Computed values

Compound & Symmetry & Case & Functional & Remark & Result \\
\hline
Al2AsP & P-4m2 & interstitial Cl & the study of a defect (r²SCAN, against HSE06's band edges) & - & defect's formation energy in mid-gap, under the growth that favours it 3.61 eV; interstitial's formation energy in mid-gap, from its element 1.65 eV \\
In$_{3}$Al$_{5}$O$_{12}$ & Ia-3d, No. 230 & - & r²SCAN, harmonic & - & lowest optical phonon at Γ (negative if imaginary) by r2SCAN 94 cm⁻¹; highest phonon at Γ without the LO shift by r2SCAN 901 cm⁻¹; lowest phonon among the waves that double the cell (negative if imaginary) by r2SCAN 89 cm⁻¹; most imaginary phonon (negative, or 0 if there is none) by r2SCAN 0 cm⁻¹; top of the phonon spectrum by r2SCAN 901 cm⁻¹; mean phonon frequency by r2SCAN 426 cm⁻¹ \\
Rb$_{4}$ZrTe$_{4}$ & P4$_{2}$/nmc, No. 137 & - & r²SCAN+rVV10 & - & formation energy -1.24 eV/atom \\
Gd8BiAl7O24 & P-1 & - & DFT-r2SCAN & - & volume 11.1 Å³/atom \\
K$_{2}$Mo$_{3}$O$_{10}$ (dipotassium trimolybdate) & C2/c, No. 15 & - & DFT-r2SCAN & - & shear modulus 10 GPa; Young's modulus 27 GPa \\
Sc$_{2}$In$_{3}$ & P4/m, No. 83 & - & DFT-r2SCAN & - & volume 22.6 Å³/atom \\
ZrGeTe$_{3}$ & Pnma, No. 62 & - & DFT-HSE06 & - & theoretical least direct gap 0.41 eV; theoretical band gap with spin-orbit coupling 0.26 eV \\
CsCl-type DyMg & - & - & DFT-r2SCAN & 4f levels left out & theoretical band gap 0.00 eV \\